Calculated properties

Within r2SCAN+rVV10, an N atom (bonded to 2 C and Si) of intact adsorbed SiH(NMe2)3 on bare β-Si3N4(0001) (coverage 0.67 per nm²) (remark: the surface is metastable, as it has a lower form; at best metastable, as a reacted form is lower) is found to have a d_min(N–C) of 1.45 Å, a distance from N to its farthest bonded C neighbor of 1.46 Å, a r(N-Si) of 1.74 Å and a perpendicular height above the outermost heavy atom of the adsorbate-free substrate of 3.8 Å. An N atom (in C2H6N; bonded to 2 C, and to 2 Zn of the surface) of the adsorbed product of the step Zr(NMe2)4 → Zr(NMe2)3* + NMe2* on wurtzite (B4) ZnO with a bare (10-10) surface (at a coverage of 0.75/nm²) was studied in r2SCAN+rVV10 (remark: the product may have lower forms), where its d_min(N–C) equals 1.46 Å, its distance from N to its farthest bonded C neighbor equals 1.47 Å, its distance from N to the nearest surface Zn atom equals 2.05 Å, its maximum N–Zn bond distance to the substrate equals 2.07 Å and its perpendicular height above the outermost heavy atom of the adsorbate-free substrate equals 1.6 Å.